Computed values

CuAu-ordered GaAlAs2 in P-4m2, Ru on Al's site, an ordered alloy by DD-RSH-CAM => minimum Ru–As interatomic distance in charge state +1 2.35 Å, ruthenium displacement from the lattice site in the +1 charge state 0.04 Å, minimum Ru–As interatomic distance in charge state 0 2.37 Å, ruthenium displacement from the lattice site in the 0 charge state 0.09 Å, minimum Ru–As interatomic distance in charge state -1 2.39 Å, ruthenium displacement from the lattice site in the -1 charge state 0.03 Å
GeAsSe in No. 52, interstitial ruthenium by HSE06 => minimum Ru–As interatomic distance in charge state +2 2.25 Å, minimum Ru–As interatomic distance in charge state +1 2.26 Å, minimum Ru–As interatomic distance in charge state 0 2.28 Å, minimum Ru–As interatomic distance in charge state -1 2.26 Å, minimum Ru–Ge interatomic distance in charge state -3 2.41 Å